Computed values

When a surface Co atom (bonded to 9 Co, and to Sn of the adsorbate; level with the adsorbate-free surface's top heavy atom; one of 2 alike) beside reacted SnCl4 (split into Sn (on Co) and 4 × Cl (on Co)) on bare Co(0001) (coverage 1.19 per nm²) is calculated with r²SCAN ΔSCF on r²SCAN+rVV10 geometries (remark: its lab check passed, but had no case like this; other products may be lower; about the mean of a spin-split line), the Co 2p3/2 core-level shift with respect to the substrate line is -0.06 eV, the ΔBE_initial(Co 2p3/2) vs. substrate peak is -0.10 eV and the final-state term of ΔE_B(Co 2p3/2) relative to the substrate peak is 0.04 eV.
When a surface Co atom (bonded to 7 Si, and to W of the adsorbate; 0.7 Å below the adsorbate-free surface's top heavy atom) beside intact adsorbed WOCl4 on bare CoSi2(111), ending in a Si-Co-Si trilayer (coverage 0.91 per nm²) is calculated with RPBE ΔSCF on r²SCAN+rVV10 geometries (remark: its lab check passed, but had no case like this; partly dissociated, with a bond stretched by over 18%; at best metastable, as a reacted form is lower), the Co 2p3/2 core-level shift with respect to the substrate line is -0.02 eV.